Computed values

formula, system, method, remark, result
amorphous In-Ga oxide (In:Ga = 1:2), "In atom (bonded to 5 O at 2.06 to 2.29 Å), defect-free, quenched sample 5", r2SCAN meta-GGA, "such values missed their lab check, which had only other elements; a learned potential made the glass", ¹¹⁵In quadrupolar coupling constant C_Q -255 MHz; quadrupole asymmetry parameter η 0.37
a-InZnO (In:Zn = 5:1), "In atom (bonded to 6 O at 2.13 to 2.25 Å), no defects, quench #5", r2SCAN meta-GGA, "such values missed their lab check, which had only other elements; a learned potential made the glass", ¹¹⁵In quadrupolar coupling constant C_Q -97 MHz; quadrupole asymmetry parameter η 0.57
amorphous indium gallium zinc oxide with an atomic ratio of In:Ga:Zn = 3:2:1, "In atom (bonded to 5 O; 3.70 Å from the defect) at an O vacancy holding one H (charge -1; as H on metal; the missing O was bonded to 1 In, 1 Ga and 2 Zn; nearest metals Ga at 1.8 Å, Zn at 1.8 Å, In at 2.4 Å, Zn at 2.4 Å and Ga at 2.6 Å)", LAK on r2SCAN geometries, "such values missed their lab check, which had only other elements; a learned potential made the glass; it may ionize in a larger cell; metals trap two of the electrons, and in HSE06 such forms are almost never as stable as charge +1", ¹¹⁵In quadrupolar coupling constant C_Q 125 MHz
a-InZnO (In:Zn = 2:1), "In atom (bonded to 5 O; to 6 O without the defect; 2.67 Å from the defect) at an O vacancy (charge +2; the missing O was bonded to 2 In and 2 Zn; nearest metals Zn at 2.1 Å, In at 2.4 Å, Zn at 2.5 Å, In at 2.7 Å and In at 3.2 Å)", r2SCAN meta-GGA, "such values missed their lab check, which had only other elements; a learned potential made the glass; the sign means little, as η is near 1", ¹¹⁵In quadrupolar coupling constant C_Q 158 MHz; quadrupole asymmetry parameter η 0.91